DFT results

Task: estimate the PBEsol result for Co1 Ru1 Ta1 Ti1 (space group P4mm, #99).
Answer: calculated band gap 0.00 eV

Task: estimate the PBE result for cubic MnZrF6 (space group Fm-3m).
Answer: magnetic moment 0.62 μB per atom

Q: What does PBE give for C1 Ge3 Si3 Sn1 (space group Cm, #8)?
A: The shortest distance from C to its first shell of neighbours is 1.912 Å and the longest distance from C to its first shell of neighbours is 1.920 Å.

Task: estimate the LDA result for spinel Y$_{2}$CdS$_{4}$ (at 1 GPa).
Answer: electron effective mass 0.20 electron masses

Q: What does PBE give for Hf3GeO8 (space group P-43m) (-1% biaxial strain in the (111) plane) (remark: doubtful)?
A: The hole mass (harmonic mean over directions) is 2.671 m_e.

Q: What does PBE+D3(BJ) give for chalcopyrite CuGaSe2 (space group I-42d) (+2.4% biaxial strain in the (001) plane, other dimensions held)?
A: The energy relative to the unstrained cell is 10.83 meV/atom and the mean in-plane stress, positive in tension is 3.092 GPa.

Q: What does PBE give for rock salt indium(III) antimonide (under uniaxial strain of +1% in the [111] direction, other dimensions fixed) (remark: doubtful: the k-mesh, or the interpolation on it, may be too coarse)?
A: The density of states within about 0.2 eV of the Fermi level is 0.626 states/eV per atom and the mean Fermi velocity is 9.900 10⁵ m/s.

Task: estimate the PBE result for Ga2 In1 N3 (space group R3, #146).
Answer: calculated smallest direct gap 0.917 eV

Task: estimate the PBEsol result for Al2 As7 Ga2 In3 (space group R3m, #160).
Answer: lattice constant a 4.137 Å, lattice constant c 71.04 Å, density 5.027 g/cm³, mean distance to the nearest neighbour 2.498 Å, shortest distance from Ga to its first shell of neighbours 2.447 Å and longest distance from Ga to its first shell of neighbours 2.509 Å

Task: estimate the PBEsol+SOC result for a two-dimensional structure of ordered InSe$_{0.5}$S$_{0.5}$.
Answer: calculated band gap 1.76 eV

Q: What does LDA give for a two-dimensional structure of gallium(II) selenide?
A: The calculated band gap is 1.81 eV.

Task: estimate the PBE+D3(BJ) result for Hf3SSe4Te (space group P3m1).
Answer: volume 24.5 Å³ per atom